Relaxed structures from a DFT study of Sn on Zn's site at the threading edge (a-type) dislocation in ZnO (P63mc)

They can include metastable forms and reference structures, such as a clean host or a free molecule. Learned potentials proposed many of the starting structures, and made any amorphous part.

The defect in the dipole's cell (O340SnZn339), relaxed in r2SCAN:
680
Lattice="27.3351 0 0 1.646 28.0585 -0.0001 0 0 10.4225" pbc="T T T"
Zn 19.638 0.172 0.01
Zn 9.1 9.174 0.001
Zn 21.314 14.109 0
Zn 17.592 22.986 0.017
Zn 24.982 22.955 0.015
Zn 19.556 25.507 0.012
Zn 23.01 25.485 0.011
Zn 26.46 25.703 0
Zn 16.116 25.761 0.001
Zn 21.314 19.756 0.138
O 9.123 9.223 1.943
O 6.185 9.272 1.933
O 4.565 12.001 1.942
O 10.744 11.964 1.946
O 7.668 12.119 1.949
O 24.359 14.239 1.948
O 27.35 14.519 1.949
O 3.007 14.775 1.949
O 19.821 17.029 1.943
O 22.808 17.001 1.937
O 16.866 17.349 1.949
O 25.759 17.336 1.944
O 18.554 20.187 1.937
O 24.071 20.163 1.931
O 27.079 20.353 1.944
O 16.26 0.245 1.99
O 19.638 0.161 1.998
O 23.018 0.192 1.988
O 26.46 0.343 1.985
O 12.828 0.447 1.99
O 2.579 0.53 1.985
O 9.4 0.643 1.992
O 6.007 0.672 1.991
O 17.965 2.913 1.986
O 21.326 2.884 1.985
O 24.708 2.941 1.981
O 14.582 3.03 1.984
O 0.804 3.089 1.981
O 11.149 3.244 1.989
O 4.261 3.301 1.988
O 7.705 3.464 2.003
O 19.667 5.633 1.978
O 22.994 5.638 1.977
O 16.34 5.705 1.977
O 26.345 5.722 1.974
O 2.412 5.896 1.973
O 12.976 5.856 1.977
O 9.533 6.143 1.989
O 5.88 6.208 1.99
O 21.324 8.437 1.968
O 18.146 8.487 1.968
O 24.507 8.49 1.965
O 15.013 8.631 1.964
O 27.647 8.645 1.961
O 11.969 8.844 1.956
O 3.35 8.883 1.95
O 19.769 11.301 1.962
O 22.87 11.299 1.96
O 16.702 11.448 1.96
O 25.941 11.447 1.956
O 1.615 11.698 1.952
O 13.691 11.677 1.956
O 21.314 14.122 1.954
O 18.274 14.253 1.952
O 15.283 14.515 1.953
O 12.293 14.753 1.953
O 6.093 14.921 1.954
O 9.227 14.911 1.956
O 1.434 17.571 1.95
O 13.858 17.563 1.955
O 4.518 17.716 1.957
O 10.788 17.708 1.96
O 7.656 17.761 1.961
O 21.33 19.966 2.035
O 15.536 20.362 1.95
O 2.866 20.481 1.957
O 6.051 20.55 1.963
O 12.425 20.484 1.961
O 9.251 20.551 1.965
O 21.269 22.753 2.014
O 17.73 22.937 2.007
O 24.836 22.901 2.004
O 14.318 23.145 1.979
O 28.278 23.109 1.975
O 4.313 23.241 1.974
O 7.649 23.292 1.975
O 10.976 23.259 1.976
O 19.59 25.517 1.998
O 22.975 25.494 1.996
O 16.142 25.722 1.991
O 26.433 25.659 1.988
O 2.547 25.846 1.982
O 12.721 25.917 1.986
O 5.96 25.979 1.982
O 9.339 26.003 1.984
Zn 19.639 2.046 2.608
Zn 16.247 2.132 2.604
Zn 23.03 2.077 2.603
Zn 26.457 2.225 2.601
Zn 12.818 2.334 2.603
Zn 2.578 2.415 2.602
Zn 9.381 2.538 2.604
Zn 6.016 2.565 2.604
Zn 17.987 4.788 2.604
Zn 21.332 4.759 2.604
Zn 24.688 4.817 2.601
Zn 14.626 4.906 2.6
Zn 0.747 4.963 2.598
Zn 11.203 5.119 2.603
Zn 4.2 5.174 2.603
Zn 7.7 5.37 2.606
Zn 19.721 7.499 2.606
Zn 22.931 7.504 2.605
Zn 16.536 7.564 2.605
Zn 26.125 7.579 2.602
Zn 1.918 7.714 2.597
Zn 13.415 7.686 2.6
Zn 4.925 7.911 2.595
Zn 10.392 7.869 2.599
Zn 18.188 10.343 2.605
Zn 21.319 10.293 2.605
Zn 24.454 10.345 2.602
Zn 15.115 10.487 2.599
Zn 27.534 10.499 2.596
Zn 3.206 10.732 2.587
Zn 12.107 10.697 2.59
Zn 6.146 11.097 2.602
Zn 9.162 11.056 2.606
Zn 19.752 13.147 2.6
Zn 22.876 13.145 2.599
Zn 16.688 13.3 2.594
Zn 25.951 13.297 2.591
Zn 13.697 13.534 2.589
Zn 1.607 13.553 2.586
Zn 4.596 13.841 2.597
Zn 10.708 13.806 2.598
Zn 7.657 13.954 2.606
Zn 21.307 15.953 2.601
Zn 18.233 16.096 2.589
Zn 24.398 16.078 2.587
Zn 15.28 16.373 2.588
Zn 27.353 16.376 2.584
Zn 3.023 16.625 2.594
Zn 12.273 16.603 2.596
Zn 6.099 16.768 2.602
Zn 9.206 16.759 2.603
Zn 22.78 18.822 2.57
Zn 19.856 18.857 2.577
Zn 16.979 19.207 2.58
Zn 25.645 19.191 2.575
Zn 1.342 19.427 2.587
Zn 13.943 19.419 2.591
Zn 4.475 19.573 2.594
Zn 7.651 19.618 2.598
Zn 10.82 19.564 2.597
Zn 23.143 21.813 2.586
Zn 19.41 21.869 2.593
Zn 15.97 22.184 2.576
Zn 26.61 22.168 2.568
Zn 2.657 22.335 2.585
Zn 12.621 22.338 2.59
Zn 5.992 22.412 2.593
Zn 9.305 22.413 2.595
Zn 21.278 24.642 2.625
Zn 17.812 24.81 2.602
Zn 24.747 24.771 2.598
Zn 14.384 25.015 2.599
Zn 28.203 24.976 2.596
Zn 4.284 25.113 2.597
Zn 11.009 25.129 2.601
Zn 7.654 25.162 2.6
Zn 19.574 27.411 2.61
Zn 22.983 27.387 2.61
Zn 26.422 27.541 2.604
Zn 16.141 27.607 2.605
Zn 2.542 27.726 2.601
Zn 12.715 27.8 2.603
Zn 5.97 27.86 2.601
Zn 9.342 27.882 2.605
Zn 7.638 8.383 2.779
O 4.906 7.909 4.549
O 6.166 11.048 4.549
O 18.215 16.07 4.549
O 24.411 16.058 4.546
O 19.817 18.802 4.526
O 22.804 18.778 4.519
O 25.635 19.189 4.544
O 16.248 2.146 4.594
O 19.639 2.058 4.596
O 23.029 2.094 4.591
O 26.456 2.247 4.588
O 12.819 2.349 4.593
O 2.578 2.435 4.591
O 9.386 2.538 4.599
O 6.013 2.566 4.597
O 17.989 4.799 4.585
O 21.331 4.771 4.585
O 24.685 4.833 4.582
O 14.628 4.919 4.584
O 0.744 4.981 4.581
O 11.202 5.132 4.591
O 4.205 5.192 4.59
O 7.707 5.329 4.607
O 19.721 7.503 4.574
O 22.929 7.509 4.572
O 16.538 7.565 4.57
O 26.12 7.583 4.567
O 1.911 7.715 4.559
O 13.418 7.685 4.564
O 10.399 7.867 4.557
O 7.624 8.061 4.613
O 18.184 10.337 4.568
O 21.318 10.29 4.569
O 24.457 10.341 4.566
O 15.107 10.476 4.565
O 27.54 10.49 4.561
O 3.212 10.732 4.553
O 12.098 10.692 4.558
O 9.138 10.998 4.555
O 19.747 13.136 4.562
O 22.88 13.135 4.56
O 16.673 13.284 4.559
O 25.965 13.284 4.555
O 1.62 13.544 4.555
O 13.683 13.523 4.559
O 4.612 13.819 4.555
O 10.689 13.781 4.559
O 7.656 13.929 4.559
O 21.307 15.936 4.557
O 15.272 16.362 4.557
O 27.358 16.367 4.553
O 3.033 16.612 4.559
O 12.263 16.589 4.563
O 9.201 16.745 4.565
O 6.103 16.756 4.564
O 16.983 19.2 4.55
O 1.339 19.417 4.56
O 13.945 19.408 4.565
O 4.474 19.566 4.567
O 7.65 19.614 4.57
O 10.82 19.557 4.569
O 19.427 21.916 4.605
O 23.137 21.887 4.6
O 15.97 22.19 4.577
O 26.615 22.177 4.571
O 2.657 22.341 4.576
O 12.623 22.341 4.58
O 5.991 22.418 4.578
O 9.306 22.417 4.58
O 21.279 24.594 4.632
O 17.821 24.829 4.597
O 24.741 24.798 4.594
O 14.39 25.028 4.59
O 28.198 24.997 4.587
O 4.281 25.128 4.585
O 11.011 25.141 4.588
O 7.654 25.174 4.586
O 19.578 27.413 4.608
O 22.979 27.392 4.606
O 16.144 27.623 4.597
O 26.419 27.563 4.594
O 2.54 27.748 4.59
O 12.718 27.812 4.594
O 5.967 27.875 4.591
O 9.342 27.893 4.593
Zn 5.936 6.26 5.15
Zn 19.638 0.178 5.216
Zn 23.02 0.212 5.211
Zn 16.258 0.263 5.212
Zn 26.461 0.367 5.206
Zn 12.826 0.465 5.207
Zn 2.58 0.553 5.205
Zn 6.006 0.681 5.207
Zn 9.401 0.65 5.207
Zn 17.964 2.929 5.209
Zn 21.327 2.901 5.209
Zn 14.58 3.047 5.203
Zn 24.709 2.961 5.203
Zn 0.807 3.112 5.2
Zn 4.267 3.325 5.198
Zn 11.145 3.262 5.2
Zn 7.704 3.446 5.202
Zn 19.667 5.64 5.203
Zn 22.996 5.646 5.201
Zn 16.334 5.71 5.196
Zn 26.352 5.729 5.191
Zn 2.433 5.904 5.173
Zn 12.96 5.862 5.181
Zn 9.495 6.169 5.159
Zn 21.324 8.434 5.206
Zn 18.146 8.481 5.205
Zn 24.507 8.485 5.203
Zn 15.015 8.62 5.201
Zn 27.644 8.635 5.198
Zn 11.977 8.838 5.197
Zn 3.335 8.881 5.193
Zn 6.189 9.234 5.204
Zn 9.1 9.174 5.212
Zn 19.766 11.29 5.21
Zn 22.873 11.288 5.209
Zn 16.694 11.435 5.204
Zn 25.948 11.436 5.202
Zn 1.617 11.69 5.194
Zn 13.686 11.668 5.197
Zn 10.728 11.941 5.198
Zn 4.575 11.983 5.195
Zn 7.667 12.102 5.207
Zn 21.314 14.1 5.211
Zn 18.258 14.231 5.205
Zn 24.375 14.22 5.203
Zn 15.27 14.506 5.193
Zn 27.361 14.513 5.19
Zn 12.279 14.738 5.199
Zn 3.019 14.764 5.197
Zn 6.097 14.913 5.205
Zn 9.221 14.903 5.206
Zn 19.796 16.978 5.213
Zn 22.829 16.96 5.211
Zn 16.858 17.346 5.187
Zn 25.765 17.338 5.183
Zn 1.439 17.564 5.198
Zn 13.85 17.553 5.201
Zn 4.52 17.712 5.205
Zn 10.784 17.703 5.208
Zn 7.654 17.76 5.208
Zn 24.045 20.145 5.184
Zn 18.57 20.163 5.191
Zn 15.542 20.357 5.202
Zn 27.069 20.351 5.197
Zn 2.86 20.483 5.203
Zn 12.429 20.483 5.206
Zn 6.048 20.553 5.207
Zn 9.252 20.553 5.209
Zn 21.285 22.673 5.222
Zn 17.734 22.944 5.179
Zn 24.838 22.914 5.174
Zn 28.269 23.121 5.198
Zn 14.329 23.151 5.202
Zn 4.308 23.254 5.203
Zn 7.649 23.302 5.206
Zn 10.981 23.268 5.206
Zn 19.589 25.519 5.222
Zn 22.979 25.499 5.222
Zn 16.145 25.736 5.211
Zn 26.431 25.678 5.21
Zn 2.545 25.867 5.206
Zn 12.724 25.929 5.208
Zn 5.958 25.994 5.206
Zn 9.34 26.014 5.208
Zn 21.319 19.602 5.36
O 6.185 9.272 7.144
O 25.76 17.336 7.15
O 18.546 20.172 7.142
O 24.074 20.152 7.132
O 24.858 22.911 7.149
O 16.262 0.244 7.206
O 19.638 0.158 7.208
O 23.017 0.191 7.204
O 26.461 0.343 7.195
O 12.828 0.447 7.199
O 2.579 0.53 7.196
O 9.401 0.643 7.203
O 6.007 0.672 7.202
O 17.966 2.913 7.198
O 21.326 2.884 7.197
O 24.707 2.942 7.194
O 14.583 3.03 7.197
O 0.804 3.09 7.192
O 11.149 3.244 7.2
O 4.261 3.301 7.199
O 7.705 3.464 7.214
O 19.668 5.634 7.189
O 22.993 5.639 7.188
O 16.34 5.705 7.189
O 26.345 5.723 7.185
O 2.412 5.896 7.184
O 12.976 5.857 7.189
O 9.534 6.143 7.2
O 5.88 6.208 7.201
O 21.324 8.439 7.18
O 18.147 8.489 7.179
O 24.506 8.491 7.177
O 15.014 8.632 7.176
O 27.646 8.646 7.172
O 11.969 8.844 7.168
O 3.35 8.883 7.161
O 9.123 9.223 7.154
O 19.77 11.305 7.173
O 22.869 11.303 7.172
O 16.703 11.45 7.171
O 25.939 11.45 7.168
O 1.614 11.698 7.162
O 13.691 11.677 7.167
O 4.565 12.001 7.153
O 10.744 11.964 7.158
O 7.668 12.119 7.16
O 21.314 14.131 7.165
O 24.356 14.247 7.161
O 18.277 14.259 7.165
O 15.283 14.514 7.163
O 27.349 14.519 7.159
O 3.007 14.775 7.16
O 12.293 14.753 7.164
O 6.093 14.92 7.165
O 9.227 14.911 7.167
O 19.822 17.05 7.161
O 22.804 17.029 7.158
O 16.864 17.348 7.155
O 1.434 17.571 7.162
O 13.857 17.563 7.166
O 4.517 17.716 7.168
O 10.788 17.708 7.17
O 7.655 17.761 7.171
O 21.322 19.96 7.178
O 15.534 20.363 7.163
O 27.079 20.353 7.157
O 2.867 20.481 7.167
O 6.051 20.549 7.173
O 12.424 20.483 7.171
O 9.251 20.55 7.175
O 21.28 22.709 7.232
O 17.716 22.943 7.156
O 14.319 23.144 7.182
O 28.28 23.109 7.177
O 4.313 23.241 7.182
O 7.65 23.291 7.184
O 10.976 23.259 7.184
O 19.592 25.506 7.227
O 22.976 25.485 7.226
O 16.143 25.721 7.201
O 26.434 25.659 7.198
O 2.548 25.846 7.192
O 12.721 25.916 7.196
O 5.96 25.979 7.193
O 9.339 26.003 7.195
Zn 19.389 21.893 7.713
Zn 23.18 21.853 7.712
Zn 19.639 2.043 7.817
Zn 16.248 2.132 7.815
Zn 23.03 2.077 7.815
Zn 26.458 2.224 7.812
Zn 12.818 2.333 7.813
Zn 2.578 2.415 7.812
Zn 9.381 2.537 7.814
Zn 6.016 2.565 7.814
Zn 17.988 4.788 7.815
Zn 21.332 4.759 7.815
Zn 24.687 4.818 7.812
Zn 14.626 4.906 7.812
Zn 0.747 4.963 7.809
Zn 11.203 5.119 7.814
Zn 4.199 5.175 7.814
Zn 7.7 5.37 7.817
Zn 19.721 7.5 7.817
Zn 22.931 7.505 7.816
Zn 16.536 7.565 7.816
Zn 26.124 7.58 7.813
Zn 1.917 7.714 7.809
Zn 13.415 7.686 7.812
Zn 4.925 7.911 7.806
Zn 10.392 7.869 7.81
Zn 18.189 10.344 7.816
Zn 21.319 10.295 7.816
Zn 24.453 10.347 7.814
Zn 15.116 10.488 7.811
Zn 27.533 10.5 7.808
Zn 3.205 10.732 7.798
Zn 12.107 10.697 7.801
Zn 6.146 11.097 7.813
Zn 9.162 11.056 7.817
Zn 22.874 13.149 7.811
Zn 19.754 13.151 7.813
Zn 16.69 13.302 7.806
Zn 25.948 13.302 7.803
Zn 13.698 13.534 7.8
Zn 1.606 13.554 7.797
Zn 4.595 13.841 7.808
Zn 10.708 13.806 7.81
Zn 7.657 13.954 7.817
Zn 21.307 15.963 7.809
Zn 18.237 16.103 7.802
Zn 24.393 16.089 7.798
Zn 15.28 16.372 7.799
Zn 27.351 16.376 7.795
Zn 3.023 16.625 7.805
Zn 12.273 16.603 7.807
Zn 6.099 16.768 7.813
Zn 9.206 16.759 7.814
Zn 19.855 18.878 7.828
Zn 22.773 18.853 7.824
Zn 16.972 19.203 7.794
Zn 25.647 19.19 7.789
Zn 1.343 19.428 7.798
Zn 13.941 19.42 7.802
Zn 4.475 19.573 7.805
Zn 7.65 19.618 7.809
Zn 10.82 19.564 7.808
Zn 15.977 22.189 7.777
Zn 26.606 22.174 7.77
Zn 2.656 22.336 7.79
Zn 12.623 22.339 7.795
Zn 5.992 22.412 7.802
Zn 9.306 22.413 7.804
Zn 21.28 24.602 7.772
Zn 17.806 24.795 7.81
Zn 24.756 24.758 7.808
Zn 14.384 25.012 7.806
Zn 28.204 24.974 7.803
Zn 4.284 25.112 7.806
Zn 11.009 25.128 7.81
Zn 7.654 25.161 7.81
Zn 19.576 27.406 7.818
Zn 22.982 27.382 7.818
Zn 26.423 27.54 7.812
Zn 16.141 27.605 7.813
Zn 2.542 27.726 7.81
Zn 12.715 27.8 7.812
Zn 5.97 27.86 7.811
Zn 9.342 27.882 7.815
Zn 7.638 8.384 7.991
O 23.465 21.94 9.711
O 19.117 21.972 9.722
O 19.639 2.05 9.807
O 16.252 2.142 9.806
O 23.024 2.089 9.803
O 26.457 2.254 9.799
O 2.579 2.439 9.802
O 12.819 2.356 9.804
O 9.385 2.542 9.809
O 6.013 2.569 9.808
O 17.99 4.798 9.796
O 21.33 4.77 9.796
O 24.683 4.832 9.793
O 14.63 4.918 9.796
O 0.744 4.984 9.792
O 11.202 5.135 9.802
O 4.205 5.194 9.801
O 7.707 5.33 9.818
O 19.722 7.503 9.785
O 22.928 7.509 9.783
O 16.539 7.564 9.782
O 26.119 7.583 9.778
O 1.91 7.716 9.77
O 13.419 7.684 9.775
O 4.906 7.909 9.76
O 10.399 7.867 9.768
O 7.624 8.061 9.824
O 18.185 10.338 9.779
O 21.318 10.291 9.78
O 24.456 10.342 9.777
O 15.109 10.476 9.776
O 27.539 10.491 9.772
O 3.212 10.731 9.764
O 12.098 10.691 9.769
O 6.166 11.048 9.76
O 9.138 10.997 9.766
O 19.749 13.139 9.774
O 22.878 13.138 9.772
O 16.675 13.285 9.77
O 25.961 13.286 9.767
O 1.62 13.542 9.766
O 13.683 13.521 9.77
O 4.613 13.818 9.766
O 10.689 13.78 9.77
O 7.656 13.928 9.77
O 21.306 15.942 9.762
O 18.221 16.076 9.761
O 24.405 16.065 9.757
O 15.269 16.356 9.769
O 27.361 16.361 9.764
O 3.035 16.608 9.77
O 12.26 16.585 9.774
O 9.2 16.743 9.776
O 6.104 16.753 9.775
O 19.822 18.831 9.771
O 22.793 18.813 9.766
O 16.955 19.188 9.763
O 25.661 19.175 9.756
O 1.357 19.411 9.77
O 13.927 19.403 9.775
O 4.481 19.563 9.777
O 7.65 19.611 9.781
O 10.813 19.554 9.78
O 15.885 22.197 9.78
O 26.702 22.186 9.775
O 2.686 22.34 9.782
O 12.593 22.34 9.786
O 5.998 22.416 9.787
O 9.299 22.416 9.788
O 24.779 24.821 9.807
O 17.784 24.852 9.809
O 14.372 25.039 9.8
O 28.217 25.008 9.796
O 4.288 25.132 9.795
O 11.004 25.145 9.798
O 7.654 25.176 9.796
O 19.585 27.393 9.818
O 22.97 27.37 9.817
O 16.139 27.64 9.805
O 26.425 27.58 9.803
O 2.544 27.757 9.8
O 12.714 27.82 9.804
O 5.969 27.879 9.802
O 9.341 27.897 9.804
O 21.278 24.477 9.857
Sn 21.278 22.422 10.334
Zn 23.015 0.206 10.419
Zn 16.262 0.258 10.42
Zn 26.467 0.377 10.418
Zn 12.821 0.475 10.419
Zn 2.583 0.559 10.417
Zn 6.006 0.685 10.418
Zn 9.398 0.656 10.419
Zn 17.966 2.928 10.421
Zn 21.325 2.9 10.421
Zn 14.583 3.045 10.414
Zn 24.706 2.959 10.413
Zn 0.808 3.116 10.411
Zn 4.268 3.328 10.409
Zn 11.144 3.265 10.411
Zn 7.703 3.449 10.414
Zn 19.667 5.64 10.414
Zn 22.995 5.646 10.412
Zn 16.335 5.71 10.407
Zn 26.351 5.729 10.401
Zn 2.433 5.906 10.384
Zn 12.961 5.861 10.391
Zn 9.495 6.17 10.37
Zn 5.936 6.262 10.361
Zn 21.324 8.435 10.417
Zn 18.146 8.482 10.416
Zn 24.506 8.485 10.414
Zn 15.015 8.62 10.412
Zn 27.643 8.635 10.409
Zn 11.978 8.836 10.408
Zn 3.335 8.88 10.404
Zn 6.189 9.234 10.416
Zn 19.766 11.293 10.421
Zn 22.872 11.291 10.42
Zn 16.695 11.436 10.415
Zn 25.947 11.437 10.412
Zn 1.617 11.688 10.405
Zn 13.687 11.665 10.408
Zn 10.728 11.94 10.409
Zn 4.575 11.982 10.406
Zn 7.667 12.102 10.418
Zn 18.261 14.237 10.414
Zn 24.371 14.227 10.412
Zn 15.27 14.502 10.405
Zn 27.361 14.508 10.402
Zn 12.279 14.736 10.41
Zn 3.019 14.761 10.408
Zn 6.097 14.911 10.416
Zn 9.221 14.901 10.417
Zn 19.805 16.999 10.416
Zn 22.82 16.984 10.411
Zn 16.855 17.338 10.403
Zn 25.768 17.329 10.399
Zn 13.848 17.549 10.412
Zn 1.441 17.559 10.408
Zn 4.521 17.71 10.416
Zn 10.782 17.701 10.419
Zn 7.654 17.758 10.42
Zn 18.526 20.183 10.393
Zn 24.09 20.167 10.388
Zn 15.52 20.358 10.408
Zn 27.09 20.35 10.403
Zn 2.87 20.483 10.414
Zn 12.418 20.483 10.418
Zn 6.051 20.553 10.418
Zn 9.248 20.554 10.42
Zn 28.321 23.135 10.416
Zn 14.278 23.165 10.418
Zn 4.323 23.258 10.417
Zn 7.648 23.305 10.418
Zn 10.965 23.273 10.419
Zn 2.558 25.878 10.419
Zn 12.711 25.939 10.42
Zn 5.962 25.999 10.418
Zn 9.337 26.019 10.419
